formula, space group, theory, average bond length from Bi to its 5 closest atoms [Å]
MnBiSe2I, C2/m, PBEsol, 2.925
BiSbS2Br2, Pmn2_1, PBE+D3(BJ), 2.824